Calculated properties

When the conversion of CH<sub>3</sub>C(O)OOH and Ge(GeH<sub>3</sub>)(OGeH<sub>3</sub>)<sub>3</sub> to CH<sub>3</sub>COOH and Ge(OGeH<sub>3</sub>)<sub>4</sub> in an aqueous medium (undissociated solutes at 1 mol L⁻¹ in pure water, no explicit solvent molecules) is calculated with r2SCAN-D4/SMD//B3LYP-D4 (remark: checked against only a few measurements), the ΔG at 25 °C is -356.5 kJ mol⁻¹.
We ran DLPNO-CCSD(T)/CBS//B3LYP-D4 plus ωB97M-V/SMD solvation on the conversion of SiHF(SiH<sub>3</sub>)<sub>2</sub> and NH<sub>2</sub>OH to SiF(ONH<sub>2</sub>)(SiH<sub>3</sub>)<sub>2</sub> and H<sub>2</sub> in an aqueous medium (undissociated solutes at 1 mol L⁻¹ in pure water, no explicit solvent molecules) (remark: checked against only a few measurements) and found that its ΔG at 25 °C is -65.5 kJ mol⁻¹.
We ran DLPNO-CCSD(T)/CBS//B3LYP-D4 plus ωB97M-V/SMD solvation on the conversion of HOCl and SiH(OH)(SiH<sub>3</sub>)<sub>2</sub> to HCl and Si(OH)<sub>2</sub>(SiH<sub>3</sub>)<sub>2</sub> in an aqueous medium (undissociated solutes at 1 mol L⁻¹ in pure water, no explicit solvent molecules) (remark: checked against only a few measurements) and found that its ΔG at 25 °C is -351.2 kJ mol⁻¹.
We ran r2SCAN-D4/SMD//B3LYP-D4 on the aqueous reaction HOCl + SiH2(GeH3)2 → HCl + SiH(OH)(GeH3)2 (undissociated molecules at 1 mol/L in pure water, no explicit solvent) (remark: checked against only a few measurements) and found that its ΔG at 25 °C is -316.5 kJ mol⁻¹.
When the conversion of SiHF<sub>2</sub>(SiH<sub>3</sub>) and NH<sub>2</sub>OH to SiHF<sub>2</sub>(ONH<sub>2</sub>) and SiH<sub>4</sub> in an aqueous medium (undissociated solutes at 1 mol L⁻¹ in pure water, no explicit solvent molecules) is calculated with r2SCAN-D4/SMD//B3LYP-D4 (remark: checked against only a few measurements), the ΔG at 25 °C is -113.1 kJ mol⁻¹.
When the conversion of NH<sub>2</sub>OH and SiH(OH)<sub>2</sub>(SiH<sub>3</sub>) to Si(OH)<sub>2</sub>(ONH<sub>2</sub>)(SiH<sub>3</sub>) and H<sub>2</sub> in an aqueous medium (undissociated solutes at 1 mol L⁻¹ in pure water, no explicit solvent molecules) is calculated with ωB97M-V/C-PCM//B3LYP-D4 (remark: checked against only a few measurements), the ΔG at 25 °C is -84.3 kJ mol⁻¹.
We ran ωB97M-V/C-PCM//B3LYP-D4 on the aqueous reaction CH3C(O)OOH + Si(OH)3(SiH2SiH3) → CH3COOH + Si(OH)3(OSiH2SiH3) (undissociated molecules at 1 mol/L in pure water, no explicit solvent) (remark: checked against only a few measurements) and found that its ΔG at 25 °C is -537.5 kJ mol⁻¹.
When the conversion of Si(OH)(CH<sub>3</sub>)<sub>2</sub>(OSiH<sub>3</sub>) and H<sub>2</sub>O<sub>2</sub> to Si(OH)(CH<sub>3</sub>)<sub>2</sub>(OOH) and SiH<sub>3</sub>(OH) in an aqueous medium (undissociated solutes at 1 mol L⁻¹ in pure water, no explicit solvent molecules) is calculated with DLPNO-CCSD(T)/CBS//B3LYP-D4 plus ωB97M-V/SMD solvation (remark: checked against only a few measurements), the ΔG at 25 °C is 23.7 kJ mol⁻¹.
When the reaction H<sub>2</sub>O + Al(OH)<sub>2</sub>(NHAlF(OH)(H<sub>2</sub>O))(H<sub>2</sub>O) → Al(OH)<sub>2</sub>(NH<sub>2</sub>)(H<sub>2</sub>O) + AlF(OH)<sub>2</sub>(H<sub>2</sub>O) in water (undissociated solutes at 1 mol L⁻¹ in pure water, no explicit solvent molecules) is calculated with PBE0-D3(BJ)/SMD//B3LYP-D4 (remark: checked against only a few measurements), the ΔG at 25 °C is -24.3 kJ mol⁻¹.
When the conversion of H<sub>2</sub>O and Si(OH)<sub>3</sub>(CH<sub>2</sub>F) to CH<sub>3</sub>F and Si(OH)<sub>4</sub> in an aqueous medium (undissociated solutes at 1 mol L⁻¹ in pure water, no explicit solvent molecules) is calculated with r2SCAN-D4/SMD//B3LYP-D4 (remark: checked against only a few measurements), the ΔG at 25 °C is -125.3 kJ mol⁻¹.
When the reaction CH<sub>3</sub>C(O)OOH + Si(OH)<sub>3</sub>(SiH(SiH<sub>3</sub>)<sub>2</sub>) ⟶ CH<sub>3</sub>COOH + Si(OH)<sub>3</sub>(OSiH(SiH<sub>3</sub>)<sub>2</sub>) (aqueous) (undissociated solutes at 1 mol L⁻¹ in pure water, no explicit solvent molecules) is calculated with r2SCAN-D4/SMD//B3LYP-D4 (remark: checked against only a few measurements), the ΔG at 25 °C is -503.4 kJ mol⁻¹.
When the aqueous reaction Br2 + Se(GeH3)(GeH2OH) → SeBr(GeH3) + GeH2Br(OH) (undissociated molecules at 1 mol/L in pure water, no explicit solvent) is calculated with LC-ωPBE-D3(BJ)/SMD//B3LYP-D4 (remark: checked against only a few measurements), the ΔG at 25 °C is -98.5 kJ mol⁻¹.
We ran r2SCAN-D4/SMD//B3LYP-D4 on the conversion of HCl and AlCl2(SbH2)(H2O) to AlCl3(H2O) and SbH3 in an aqueous medium (undissociated molecules at 1 mol/L in pure water, no explicit solvent) (remark: checked against only a few measurements) and found that its ΔG at 25 °C is -111.5 kJ mol⁻¹.
We ran ωB97M-V/SMD//B3LYP-D4 on the conversion of HCl and Zn(OH)(SeH)(H<sub>2</sub>O)<sub>2</sub> to ZnCl(OH)(H<sub>2</sub>O)<sub>2</sub> and SeH<sub>2</sub> in an aqueous medium (undissociated solutes at 1 mol L⁻¹ in pure water, no explicit solvent molecules) (remark: checked against only a few measurements) and found that its ΔG at 25 °C is -42.9 kJ mol⁻¹ and its change in electronic energy on reaction is -39.7 kJ mol⁻¹.
We ran DLPNO-CCSD(T)/CBS//B3LYP-D4 plus ωB97M-V/SMD solvation on the aqueous reaction HF + AlCl2(PH2)(H2O) → PH3 + AlFCl2(H2O) (undissociated molecules at 1 mol/L in pure water, no explicit solvent) (remark: checked against only a few measurements; the continuum hydrates HF too weakly) and found that its ΔG at 25 °C is -141.5 kJ mol⁻¹.
When the aqueous reaction H3PO4 + [Si(O)(OSiH3)3]⁻ → [Si(O)(OSiH3)2(OP(O)(OH)2)]⁻ + SiH3(OH) (undissociated solutes at 1 mol L⁻¹ in pure water, no explicit solvent molecules) is calculated with r2SCAN-D4/SMD//B3LYP-D4 (remark: checked against only a few measurements), the ΔG at 25 °C is -63.3 kJ mol⁻¹.